DFT results

r²SCAN+rVV10 gives wurtzite AlN with 4.17% Mg and 2.08% V on the cation sublattice (zero external stress, random alloy modelled by one Al₄₅Mg₂VN₄₈ SQS) an ECN(N) of 3.9 and an average bond distance of N to its bonded neighbors of 1.891 Å.